Calculated properties

TaNb4Sb4(110) surface in No. 87 by RPBE -> O adsorption energy (RPBE) -0.52 eV
InSbSe(010) surface in No. 6 by RPBE -> O adsorption energy (RPBE) 0.97 eV, *CO adsorption energy ΔE from RPBE -0.07 eV, RPBE adsorption energy difference ΔE_O − ΔE_CO 1.04 eV
Ni3Ga in Pm-3m, (111) surface by RPBE -> O adsorption energy (RPBE) 0.368 eV
HoZrPt6(111) surface in No. 225, slab: large by RPBE -> O adsorption energy (RPBE) 0.07 eV, *OH adsorption energy ΔE from RPBE -0.62 eV, RPBE adsorption energy difference ΔE_O − ΔE_OH 0.70 eV
NiAs-type NiTe in P63/mmc, (10-11) surface by RPBE -> O adsorption energy (RPBE) 1.96 eV, *CO adsorption energy ΔE from RPBE -0.49 eV, RPBE adsorption energy difference ΔE_O − ΔE_CO 2.45 eV
HoZr3Ir2(111) surface in No. 227, slab: large by RPBE -> O adsorption energy (RPBE) -3.50 eV
NbAs2(20-1) surface in No. 12 by RPBE -> O adsorption energy (RPBE) 0.42 eV
CaMg8Cu4 in I4/mmm, (100) surface by RPBE -> O adsorption energy (RPBE) -2.09 eV
Mn2Co3Al(010) surface in No. 65 by RPBE -> O adsorption energy (RPBE) -0.91 eV, N adsorption energy (RPBE) -1.15 eV, DFT-RPBE ΔΔE_ads(N − O) -0.231 eV
Cs2FeO4(001) surface in No. 62 by RPBE (remark: relaxed again to a c axis 7% longer than its try's) -> O adsorption energy (RPBE) 3.23 eV, Cl adsorption energy (RPBE) 0.40 eV, DFT-RPBE ΔΔE_ads(O − Cl) 2.83 eV
LaNi2P2(103) surface in No. 139 by RPBE -> O adsorption energy (RPBE) -0.76 eV, C adsorption energy (RPBE) 3.49 eV, DFT-RPBE ΔΔE_ads(C − O) 4.248 eV
Hf6NiSb2 in No. 189 by RPBE -> O adsorption energy (RPBE) -3.19 eV